Computed values

manganese zirconium fluoride (MnZrF6) (space group R-3) was studied in BLYP, where its largest spin moment on one atom equals 4.564 μB.

Within DFT-PBEsol, tungsten niobium carbide (W3NbC4) (space group P-6m2) (remark: without LO-TO splitting) is found to have a highest zone-center phonon of 748 cm-1.

As1 Cd1 Hf1 N1 (space group R-3m) was studied in PET-OMat-S (machine-learned potential), where its formation energy equals -0.78 eV/atom.

Within vdW-DF-C09, Cd5 Hg2 S6 Se1 (space group Imm2) (remark: doubtful: it includes the strain energy of another functional's geometry) is found to have a formation energy of -0.60 eV/atom.

magnesium bismuth nitride (Mg6Bi2N) (space group Fm-3m) was studied in PET-OMAD-S (machine-learned potential), where its shear modulus (Hill average) equals 14.89 GPa, its Young's modulus (Hill average) equals 40.66 GPa, its elastic constant C11 equals 64.81 GPa, its elastic constant C12 equals 43.39 GPa, its elastic constant C44 equals 18.56 GPa and its Poisson's ratio (Hill average) equals 0.366.

Within rev-vdW-DF2, Pt2 S3 Se3 Ta1 (space group Cm) is found to have a density of states within about 0.4 eV of the Fermi level of 0.428 states/eV per atom.

Within DFT-PBEsol, cadmium tin selenide (CdSn4Se5) (space group I4/m) is found to have a volume of 25.6 Å³/atom.

Within HISS, InSb-I is found to have a calculated band gap of 0.75 eV. In experiments on it, the band gap is 0.17 eV (ZnS type, 298 K).

4H-Au (initial space group P63/mmc) was studied in DFT-r2SCAN, where its density of states within about 0.2 eV of the Fermi level equals 0.274 states/eV per atom, its Drude plasma energy (mean over directions) equals 8.996 eV, its Drude plasma energy (in the basal plane) equals 9.067 eV, its Drude plasma energy (along c) equals 8.854 eV, its resistivity times mean free path, ρλ (mean over directions) equals 8.580 10⁻¹⁶ Ω m² and its resistivity times mean free path, ρλ (in the basal plane) equals 8.378 10⁻¹⁶ Ω m². Experimentally, Au (Fm-3m) has a plasma energy of 9.02 eV (Drude fit to measurements, epsilon infinity taken as 1), a plasma energy of 8.9 eV (Drude fit with constant interband permittivity) and a plasma energy of 9 eV (approximate, Drude plasma energy).

TiPt2 intermetallic (space group Cmcm) was studied in MACE-MPA-0 (machine-learned potential) (remark: without LO-TO splitting), where its highest zone-center phonon equals 242 cm-1.

Within DFT-r2SCAN, sodium zinc gallium oxide (NaZn2GaO4) (space group I-42m) (ε_biax = +1% in the (110) plane) is found to have a static dielectric constant of 7.5.

Within vdW-DF2, YLu3S8 (space group P1) is found to have a volume of 23.6 Å³/atom.

Within MACE-MPA-0 (machine-learned potential), titanium sulfide (TiS) (space group Cmcm) is found to have a highest zone-centre vibration of the computed cell of 354.0 cm⁻¹.

Br4 I2 K2 Te1 (space group I4/m) (ε_biax = -1.5% in the (001) plane) was studied in DFT-HSE06, where its calculated band gap equals 2.37 eV.

silver germanide (Ag3Ge) (space group Pm-3m) was studied in DFT-PBEsol, where its volume equals 16.8 Å³/atom.

Within rVV10+SOC, L12 MnNi3 (space group Pm-3m) (-1% uniaxial strain along [110]) is found to have a magnetic moment of 1.17 μB/atom. Experimentally, unstrained MnNi3 (Cu3Au type (L1_2), Pm-3m) has a saturation moment per atom of 1.02 μB.